Sc2Sb2S3Te3 [Cm], sheet, 1 layer | PBE+D3(BJ) (remark: doubtful) | E_vac − E_VBM 5.31 eV
Sb2SeTe2 [No. 6], freestanding sheet, 1 layer | r2SCAN (remark: doubtful) | E_vac − E_VBM 5.22 eV
(0001)-oriented CaMg2Sb2 surface [No. 164], 22.4 Å film | r2SCAN | E_vac − E_VBM 3.98 eV
HfTiO4 [Pmma], (100) surface, 7.8 Å film | PBE | E_vac − E_VBM 6.77 eV